Simulation summary

RPBE//rev-vdW-DF2 gives O abstraction from HCHO* forming CH₂* and O* on Ru(0001) functionalized with 2.5 acac per nm² (1.59 nm² cell, acac: acetylacetonate) (remark: the barrier may be too high, as the path starts above the reactants' lowest state; the clean surface's cell may differ in width) an energy of the transition state less that on the clean surface, both relative to the gas of 0.50 eV.
r2SCAN+rVV10//rev-vdW-DF2 gives the dissociation step O₂(a) → 2 O(a) over Ir(111) with an acac surface density of 3.1 nm⁻² (1.61 nm² cell, acac: acetylacetonate) (remark: the same calculation in rev-vdW-DF2 missed its lab check on clean surfaces' barriers; the layer has a lower arrangement that the search missed; counts from the reactant's rearranged layer; the search may have missed a lower arrangement of the layer; the clean surface's cell may differ in width) an energy of the transition state less that on the clean surface, both relative to the gas of -0.03 eV.
rev-vdW-DF2 gives the reaction Si3H8* → SiH3SiH2* + SiH3* on Co/Si-terminated CoSi(100) precovered with 3.2 Me-amd per nm² (1.56 nm² cell, Me-amd: N,N'-dimethylacetamidinate) (remark: this method missed its lab check on clean surfaces' barriers; the layer has a lower arrangement that the search missed; the barrier may be far too high, as the path may not begin at the reactant's lowest pose; the barrier may be too low, as DFT didn't follow the whole path; the clean surface's cell may differ in width) an energy of the transition state less that on the clean surface, both relative to the gas of 4.00 eV.